Computed values

DFT-PBEsol predicts that AlIn2P2As (space group P3m1) (under biaxial strain of +1% in the (0001) plane, other dimensions fixed) has a strain energy of 2.475 meV atom⁻¹ and an average in-plane stress (σ_xx + σ_yy)/2 (tensile > 0) of 1.593 GPa.

PET-MAD-S 1.6 (machine-learned potential) gives Al3GaN3P (space group Cm) (+1.5% biaxial strain parallel to (010)) a strain energy of 5.505 meV atom⁻¹ and an average in-plane stress (σ_xx + σ_yy)/2 (tensile > 0) of 4.521 GPa.

DFT-PBEsol gives ordered InTe0.5S0.5 (space group Pmn21) (+1.2% axial strain in the [001] direction) a strain energy of 0.973 meV atom⁻¹ and a σ_uniaxial (tensile > 0) of 0.948 GPa.

rev-vdW-DF2 predicts that HfTiS4 (space group P-3m1) (+1.2% biaxial strain in the (0001) plane) has a strain energy of 2.927 meV atom⁻¹ and an average in-plane stress (σ_xx + σ_yy)/2 (tensile > 0) of 1.911 GPa.

PET-OMAD-S (machine-learned potential) gives AuTi3 (space group P4/mmm) (under biaxial strain of +2% in the (001) plane, other dimensions fixed) a strain energy of 9.192 meV atom⁻¹ and an average in-plane stress (σ_xx + σ_yy)/2 (tensile > 0) of 4.320 GPa.

DFT-PBEsol gives Mg2SrN2 (space group P-3m1) (-1% biaxial strain parallel to (0001)) a strain energy of 2.045 meV atom⁻¹ and an average in-plane stress (σ_xx + σ_yy)/2 (tensile > 0) of -2.267 GPa.

AM05 predicts that Ga2Te5 (space group I4/m) (uniaxial ε_[001] = +2.4%, ε_⊥ = 0) has a strain energy of 3.063 meV atom⁻¹ and a σ_uniaxial (tensile > 0) of 1.325 GPa.

PET-OMat-S (machine-learned potential) gives Ba4CaTe5 (space group I4/mmm) (+0.8% biaxial strain in the (110) plane) a strain energy of 1.215 meV atom⁻¹ and an average in-plane stress (σ_xx + σ_yy)/2 (tensile > 0) of 0.563 GPa.